Formula, Case, Method, Remark, Result
freestanding (111)-oriented monoclinic HfO2 (P21/c) thin film with a thickness of 5 cation layers, "at -3% biaxial strain, bare", PBEsol on r²SCAN+rVV10 geometries, not checked against measurements, "surface energy σ (mean of both faces, relative to the equally strained crystal) 1.31 J m-2; energy difference ΔE relative to the undeformed monoclinic (P21/c) bulk crystal 448.0 meV per cation; parent-crystal energy at the film's strain, referenced to the bulk monoclinic P21/c phase at zero strain 74.8 meV per cation; absolute electrostatic potential energy difference between the vacuum regions on either side of the slab 0.00 eV"
freestanding (010)-oriented monoclinic ZrO2 (P21/c) thin film with a thickness of 6 cation layers, with 1 NH3 taken up on each face per 27 Å² cell, HSE06 on r²SCAN+rVV10 geometries, not checked against measurements, "surface energy σ (mean of both faces, relative to the crystal and free NH3 at 0 K) 0.98 J m-2; energy with respect to the bulk monoclinic (P21/c) phase and isolated NH3 at 0 K 274.3 meV per cation; ΔE per adsorbed NH3 with respect to the clean film (negative when adsorption is favored) -0.522 eV"
freestanding (112)-oriented tetragonal Hf0.5Zr0.5O2 (P42/nmc) thin film with a thickness of 8 cation layers, "indexed on a 3.6 × 3.6 × 5.2 Å cell, Hf and Zr in alternate planes, at +3% biaxial strain, bare", HSE06 on r²SCAN+rVV10 geometries, not checked against measurements; it may have no barrier to the lower form; only metastable, "surface energy σ (mean of both faces, relative to the equally strained crystal) 1.49 J m-2; energy difference ΔE relative to the undeformed monoclinic (P21/c) bulk crystal 620.3 meV per cation; absolute electrostatic potential energy difference between the vacuum regions on either side of the slab 0.00 eV"